Crystal  Space group  Theory  Energy of mixing from LaSnO and LaPbO in the P4/nmm structure [meV/atom]
La4Sn3PbO4  I4mm  rev-vdW-DF2  1.777